DFT results

## otherwise Cl-covered Si(001)-2×1, reaction C2H4(g) → C2H4* (addition to dangling bonds; one C atom bonds to each site) at the two atoms of one dimer (bare Si and bare Si), 2.36 nm² cell
r2SCAN+rVV10 results
remark: this method missed its lab check on barriers
E<sub>a</sub> (from the adsorbed state): 0.05 eV
transition-state energy relative to the separated reactants: -0.95 eV
E<sub>a</sub> (reverse): 1.67 eV